First-principles data

r²SCAN predicts that La2ZnO4 [Cmce] (element: O, face: (1 0 1)) has an O vacancy formation energy E_vac at the surface of 4.58 eV.